Calculated properties

* C26H29HgNO3 [P1]: r²SCAN+rVV10 quadrupole coupling size (Hg) 1124 MHz, highest NQR line (Hg) 562 MHz
* Hg·NH3 [Aem2]: r²SCAN+rVV10 field gradient Vzz (Hg) 11.7 ×10²¹ V/m², field gradient's asymmetry (Hg) 0.35, quadrupole coupling size (Hg) 110 MHz, highest NQR line (Hg) 56.0 MHz
* lanthanum diarsenide [P2_1/c], Si substitutional on As (Si_As), 4e Wyckoff site, (x, y, z) = (0.28, 0.62, 0.45): DFT-HSE06 transition level above valence band (0/-1) 0.16 eV, transition level below conduction band (0/-1) 0.24 eV
* SrPtP [P-6m2]: DFT-r2SCAN daylight through a 10 nm film 45 %
* Ba3W2O9 [R-3c], interstitial Ba (Ba_i), growth conditions giving the lowest defect formation energy: r²SCAN with HSE06 band edges formation energy with Fermi level at valence band top (charge +2) -1.10 eV, formation energy with Fermi level at valence band top (charge 0) 6.98 eV
* rock-salt lithium iodide: PBE0 highest phonon at Γ with LO-TO splitting 277 cm⁻¹, LO phonon at Γ 277 cm⁻¹
* W3Ni2Ir2 [Cmmm], 193Ir Mössbauer spectroscopy: DFT-r2SCAN quadrupole splitting (Ir) -0.64 mm/s, field gradient Vzz (Ir) -3.64 ×10²¹ V/m², field gradient's asymmetry (Ir) 0.96
* NpSe2S [P2_1/m]: r²SCAN+rVV10 shifted to the HSE06 gap onset of direct absorption at 10 per μm 2.14 eV
* trigonal SiO2(10-10) covered by hexagonal MoC(11-20): r²SCAN+rVV10 shortest distance across 1.84 Å
* Bi(0001) on Al2O3(100) (β-gallia structure): r²SCAN+rVV10 (remark: this method failed a lab check: a work of adhesion's change between two substrates) contact angle 80 degrees
* Cs2UO2Br4 [P21/c], at 300 K: r²SCAN+rVV10 frequency below which heat is carried in 100 nm grains (90%) 84 cm-1
* ScIrPdGa [I-4m2]: DFT-r2SCAN field gradient Vzz (Ir) 7.34 ×10²¹ V/m², field gradient's asymmetry (Ir) 0.00